Simulation summary

HfMnGe (10-10) (P-62m), 11.3 Å thick film; DFT (PBEsol); γ_surf 2.4 J/m^2
Mn3Co3Ge2 (Amm2), Zn_{Ge} (site 2 of 2), x_Zn = 25%; DFT (PBE); DOS near E_F (about ±0.4 eV) 1.157 states/eV per atom; degree of spin polarisation around E_F -18.16 %; M_tot per cell 18.92 Bohr magnetons; maximum local spin moment 2.073 Bohr magnetons
ZrS2 (zirconium disulphide), nanosheet; GLLB-SC; CBM effective mass 0.54 m_0
rock-salt NaBr (Fm-3m), (001) surface, 8.9 Å film; DFT (PBEsol); average nearest-neighbor distance 2.934 Å; z_max − z_min of the slab's atomic positions 6.019 Å; shortest interatomic contact 2.899 Å
Li2IrGa (F-43m), (110) surface, 8.4 Å film; DFT (PBEsol); average nearest-neighbor distance 2.501 Å; z_max − z_min of the slab's atomic positions 7.481 Å; shortest interatomic contact 2.449 Å
MoReS2Te2 (110) (Imm2), 15.0 Å thick film; DFT (PBE); electron work function 4.7 eV
GaAlP2 (11-20) (P3m1), 3.8 Å thick film; SevenNet-0+D3(BJ) (machine-learned potential); γ_surf 0.9 J/m^2
face-centered cubic nickel (110), 3.7 Å thick film; DFT (PBE); DOS near E_F (about ±0.2 eV) 1.797 states/eV per atom; degree of spin polarisation around E_F -81.54 %; maximum local spin moment 0.818 Bohr magnetons
LiMnAs (P4/nmm), neutral Mn vacancy, 24-atom cell, from the pure elements; PET-OMat-S (machine-learned potential); formation energy 0.5 eV
TaWMo4P6 (Pmm2), neutral P vacancy (site 2 of 4), 24-atom cell; DFT (PBEsol); mean radial shift ⟨Δr⟩ of the defect's first neighbours (negative if inward) 0.015 Å; largest host-atom relaxation distance 0.083 Å
W4Ge3Si5 (Cm), vanadium substituting for W (site 2 of 4), 1 in every 12 substituted; optB88-vdW (remark: doubtful: it includes the strain energy of another functional's geometry); energy of substitution -0.8 eV
SrCaW2O8 (I-4), vanadium substituting for W (site 1 of 2), 1 in every 4 substituted; WC; computed largest gap near E_F 3.377 eV; computed highest occupied to lowest unoccupied eigenvalue gap 0.000 eV
MoVTe4 (Pmma), nanosheet, thickness 1 layer; rev-vdW-DF2; average nearest-neighbor distance 2.688 Å; vertical height h between the lowest and highest atoms 3.697 Å; a-axis length 3.520 Å; cell length b 6.104 Å
SnGeSi (P3m1), V_{Si}^0 (next to 3 Ge and 1 Sn), relative to the pure elements, supercell of 24 atoms; DFT (r2SCAN); formation energy 1.9 eV
Hf5VC2N4 (Cm), Ta_{Hf} (site 3 of 5), 1 in every 15 substituted; DFT (r2SCAN); DOS near E_F (about ±0.4 eV) 0.238 states/eV per atom; degree of spin polarisation around E_F -3.48 %; M_tot per cell 3.416 Bohr magnetons; maximum local spin moment 1.520 Bohr magnetons
Co9Pd5 (P3m1); DFT (PBEsol); E_form 0.1 eV atom⁻¹